Calculated properties

YMnPdSi2 (I-4m2, tetragonal) was studied in r²SCAN, where its computed energy gap equals 0.00 eV.
Within r2SCAN+rVV10, ordered Ga0.5Al0.5Bi (R3m, rhombohedral) is found to have a V/N of 31.7 Å³/atom.
Within r²SCAN, Sr2LaBiO6 (R-3, rhombohedral) is found to have a mh (∥ ab) of 3.0 mₑ and a hole effective mass along c of 3.8 mₑ.
Within r2SCAN shifted to the HSE06 gap, Cm2Sn2O7 (Fd-3m, cubic) is found to have a long-wavelength limit of the optical refractive index n∞ of 2.02, an ion-clamped dielectric constant of 4.09, a RI at 589 nm of 2.06, an Abbe value of 37, an optical absorption edge at 1 μm⁻¹ (direct transitions only) of 4.42 eV and a computed E_onset − Eg of 0.88 eV.
Within r2SCAN+rVV10, LiSH·H2O (C2/m, monoclinic) is found to have a Vzz at the Li nucleus of -0.101 ×10²¹ V/m², an asymmetry parameter of the electric field gradient at Li of 0.22, a magnitude of CQ(Li) of 0.098 MHz, a highest NQR transition frequency for Li of 0.049 MHz, a Vzz at the O nucleus of -11.5 ×10²¹ V/m² and an asymmetry parameter of the electric field gradient at O of 0.92.
Within r²SCAN, CaLa2Rh9 (R-3m) is found to have a volume-normalized absorption cross section of a small nanosphere in water (400–700 nm) of 13 μm²/μm³ and a volume-normalized absorption cross section of a small nanosphere in water (700–1350 nm) of 3.5 μm²/μm³.
Within r2SCAN+U shifted to the HSE06 gap, MnAl2O4 (Imma, orthorhombic) is found to have an index of refraction along a at a wavelength of 589 nm of 1.82, an index of refraction for b-polarized light (589 nm) of 1.83 and a refractive index along the c axis at 589 nm of 1.81. Experimentally, MnAl2O4 (spinel, Fd-3m) has a refractive index of 1.848 (at 589 nm).
Within r2SCAN+rVV10, C22H30NiS4 (P-1, triclinic) is found to have an electron mass parallel to the b-axis of 2.1 mₑ and an electron effective mass me* at 22° from a of 33 mₑ.